Calculated properties

La5Sb4P (space group I4/mmm)
functional: r²SCAN+rVV10
ΔEf: -1.54 eV/atom